Simulation summary

GGA-PBEsol run on wurtzite AlN with Mg on 8.33% of the cation sites and Ti on 8.33% of the cation sites, (0001) film at 0% biaxial strain, one quasi-random Al40Mg4Ti4N48 cell, single domain (remark: not checked against measurements) finished: piezoelectric constant e33 = 1.93 C m⁻², piezoelectric constant e31 = -0.64 C m⁻², piezoelectric constant e15 = -0.29 C m⁻², e31,eff of a substrate-clamped thin film = -1.42 C m⁻²
r²SCAN run on zincblende GaAs, Ru in an interstitial position finished: Bader charge on Ru for defect charge state q = +2 = 0.09 e, Bader charge on Ru for defect charge state q = +1 = 0.01 e, Bader charge on Ru for defect charge state q = 0 = -0.06 e
DD-PBE0 run on interstitial H in amorphous In-Zn-O with an In/Zn atomic ratio of 1/2, mean over samples, E_F = E_CBM, vs. ½H2 (remark: a learned potential made the glass; the activation energy is too high, to judge by measurements) finished: sum of the lowest formation energy and the long-range migration barrier, charge +1 = 0.35 eV
harmonic transition-state theory on r²SCAN+rVV10//rev-vdW-DF2 run on surface reaction AlHF2_ads → AlF2_ads + H_ads on single-crystal Ru(0001) (remark: the same calculation in rev-vdW-DF2 missed its lab check on barriers) finished: log10 of the forward rate constant in s⁻¹ at 200 °C = 13.0, log10 of the forward rate constant in s⁻¹ at 300 °C = 13.1, log10 of the forward rate constant in s⁻¹ at 400 °C = 13.1, log₁₀(k_−1/s⁻¹), reverse step, per site with θ = 1 for each reacting adsorbate, T = 300 °C = 13.1, log10 of the reactive sticking probability at 300 °C = 0.0